Simulation summary

Within r2SCAN meta-GGA, ordered Sc₃Se₀.₅S₁.₅ in P2₁/m is found to have a rigidity modulus of 45.6 GPa, a Young's modulus of elasticity of 117 GPa, a Poisson's coefficient ν of 0.28, a crystal density of 3.76 g/cm³, a bulk modulus (K) of 86.1 GPa and a universal anisotropic index of 0.48.
Within r2SCAN meta-GGA, nickel platinum germanide (Ni₄Pt₂Ge) in P1 is found to have a mean net atomic charge of Ni from Bader analysis of 0.16 e, a mean net atomic charge of Pt from Bader analysis of -0.51 e and a mean net atomic charge of Ge from Bader analysis of 0.37 e.
Within r2SCAN meta-GGA, V₆WMo₂ intermetallic in Fmmm is found to have a CIE L* of 80, a CIELAB a* (+ red, − green) of 0.00, a yellowness (b*) of 3 and a C* value in CIELAB color space of 3.
Na₃LiZnTeO₆ in C2 was studied in r2SCAN meta-GGA, where its electron DOS mass mde equals 0.44 m_0, its Nc at 300 K equals 7.2e+18 cm^-3, its energy offset of the second conduction band from the first equals 3.76 eV, its hole effective mass mh* equals 7.9 m_0, its hole density-of-states effective mass equals 22 m_0 and its Nv at 300 K equals 2.6e+21 cm^-3.
Within r2SCAN meta-GGA, La₃Zn₂Sn₂ intermetallic in Immm is found to have a rigidity modulus of 34.8 GPa, a Young's modulus of elasticity of 87.0 GPa, a Poisson's coefficient ν of 0.25, a crystal density of 6.50 g/cm³, a bulk modulus (K) of 57.6 GPa and a universal anisotropic index of 0.29.
CaRh₆Sn₆ intermetallic in Immm was studied in r2SCAN meta-GGA, where its D(EF) with spin-orbit interaction equals 0.28 per eV per atom.
Within r2SCAN meta-GGA, Y₃Mg₃PdPtCu in P6̄ is found to have a D(EF) with spin-orbit interaction of 0.77 per eV per atom.
Within r2SCAN+rVV10 shifted to the HSE06 gap, NH₄VO₂(SO₄)·3H₂O in P2₁ is found to have a refractive index at 589 nm in a direction 3° from the a axis of 1.66, a refractive index n along [010] at λ = 589 nm of 1.69 and a refractive index n for 589 nm light polarised almost normal to the a–b plane of 1.79.
lanthanum rhodium palladium antimonide (La₂Rh₄PdSb₃) in P4̄m2 was studied in r2SCAN meta-GGA (remark: metallic, and in good metals electrons carry most of the heat), where its bulk/shear modulus ratio equals 4.23, its P-wave velocity VP equals 4.27 km s⁻¹, its transverse elastic wave velocity vt equals 1.81 km s⁻¹, its mean sound velocity vm equals 2.05 km s⁻¹, its θD equals 221 K and its κ_min equals 0.58 W/mK.
KAuSn₃ intermetallic in I4mm was studied in r2SCAN meta-GGA, where its mean net atomic charge of K from Bader analysis equals 0.78 e, its mean net atomic charge of Au from Bader analysis equals -0.95 e and its mean net atomic charge of Sn from Bader analysis equals 0.06 e.
Ta₄SiC₂As in P6̄m2 was studied in r2SCAN meta-GGA, where its modulus of the arsenic nuclear quadrupole coupling e²Qq/h equals 7.79 MHz and its highest NQR transition frequency for As equals 3.90 MHz.
hafnium vanadium bromide (HfVBr₆) in P3̄1m was studied in HSE06 hybrid DFT, where its theoretical lowest direct bandgap equals 2.89 eV and its theoretical E_gap with SO coupling equals 2.84 eV.